Simulation summary

baddeleyite-type HfO2, Te_O defect, at the O site with 4 Hf neighbors (average distance 2.20 Å), spin moment 0 μB in the +4 charge state and 1 μB in the +3 charge state by HISS (remark: it has rearranged away from the named sites; one charge is never the lowest (negative U); an unsure charge correction; the host also self-traps holes; such values missed their lab check) => Eem for hole capture at q = +3 (vertical, if radiative) 1.79 eV, vertical excitation energy from the VBM to the defect level, initial charge state +4 5.07 eV